First-principles data

HSE predicts that Ca_Al in zinc-blende AlP in F4̄3m, No. 216 (remark: not checked against measurements) has a zero-phonon transition energy for electron capture by the q = 0 defect of 1.71 eV, a relaxation energy for electron capture in charge state 0 of 0.35 eV, a mean energy of the phonons coupled to electron capture by a center of charge 0 of 34 meV, a lower limit of the Huang-Rhys parameter for electron capture at q = 0 of 10.3, a classical electron capture barrier for charge state 0 of 1.32 eV and a PL band maximum ħω_max for radiative capture of a CBM electron in charge state 0 of 1.36 eV.